Simulation summary

Q: What does r2SCAN shifted to the HSE06 gap give for NaCe$_2$N$_3$ (Immm)?
A: The static refractive index n(0) is 2.82, the high-frequency dielectric constant is 7.93, the RI at 589 nm is 3.19, the long-wavelength birefringence is 0.275, the birefringence at a wavelength of 589 nm is 0.359 and the direct absorption onset at α = 1 μm⁻¹ is 2.54 eV.

Q: What does r2SCAN+rVV10 shifted to the HSE06 gap give for NaOH (P21/m)?
A: The static refractive index n(0) is 1.49, the high-frequency dielectric constant is 2.23, the RI at 589 nm is 1.51, the long-wavelength birefringence is 0.033, the birefringence at a wavelength of 589 nm is 0.033 and the constringence is 50.
Experimentally, NaOH (orthorhombic, Cmcm) has a refractive index of 1.457 (at 589 nm, least principal value).

Q: What does r2SCAN+rVV10 shifted to the HSE06 gap give for YbSnI$_4$ (P2/m)?
A: The static refractive index n(0) is 2.19, the high-frequency dielectric constant is 4.80, the RI at 589 nm is 2.31, the long-wavelength birefringence is 0.109, the birefringence at a wavelength of 589 nm is 0.164 and the direct absorption onset at α = 1 μm⁻¹ is 2.55 eV.

Q: What does r2SCAN+rVV10 shifted to the HSE06 gap give for C$_{11}$H$_{10}$O$_5$ (P2$_1$)?
A: The static refractive index n(0) is 1.77, the high-frequency dielectric constant is 3.14, the RI at 589 nm is 1.82, the long-wavelength birefringence is 0.438, the birefringence at a wavelength of 589 nm is 0.509 and the constringence is 19.

Task: estimate the r2SCAN+rVV10 shifted to the HSE06 gap result for C$_8$H$_{10}$BaN$_2$O$_7$ (C2/c).
Answer: static refractive index n(0) 1.66, high-frequency dielectric constant 2.76, RI at 589 nm 1.68, long-wavelength birefringence 0.143, birefringence at a wavelength of 589 nm 0.157 and constringence 48

Q: What does r2SCAN+rVV10 shifted to the HSE06 gap give for Li(N2H4)2(BH4) (Pca21)?
A: The static refractive index n(0) is 1.56, the high-frequency dielectric constant is 2.42, the RI at 589 nm is 1.57, the long-wavelength birefringence is 0.008, the birefringence at a wavelength of 589 nm is 0.008 and the constringence is 56.

Task: estimate the r2SCAN+rVV10 shifted to the HSE06 gap result for Rb2Cd2Se2S (C2/m).
Answer: static refractive index n(0) 2.18, high-frequency dielectric constant 4.75, RI at 589 nm 2.35, long-wavelength birefringence 0.086, birefringence at a wavelength of 589 nm 0.136 and direct absorption onset at α = 1 μm⁻¹ 2.41 eV

Q: What does r2SCAN shifted to the HSE06 gap give for TlSeO4 (R-3)?
A: The static refractive index n(0) is 1.89, the high-frequency dielectric constant is 3.55, the RI at 589 nm is 1.93, the long-wavelength birefringence is 0.019, the birefringence at a wavelength of 589 nm is 0.025 and the constringence is 26.